First-principles data

At the r2SCAN+rVV10 level, a surface Cu atom (bonded to 9 Cu, and to O of the adsorbate; 0.1 Å above the adsorbate-free surface's top heavy atom) beside intact adsorbed tBuCOOH on bare (111)-oriented copper surface (areal coverage of 1.14 per square nanometer) shows a shortest Cu–Cu bond of 2.52 Å, a longest Cu-Cu bond distance of 2.56 Å and a length of the Cu-O bond to the adsorbed species of 2.07 Å.